First-principles data

lone copper adatom at an A step on Cu(111) whose edge has tin in every second site by GGA-PBEsol (remark: the adatom is metastable, as it's lower once it enters or rearranges the surface; the added element's arrangement is assumed) => energy at the step's foot relative to the terrace -0.671 eV
lone iridium adatom at an A step on Ir(111) whose edge has tantalum in every second site by RPBE (remark: the added element's arrangement is assumed) => energy at the step's foot relative to the terrace -1.643 eV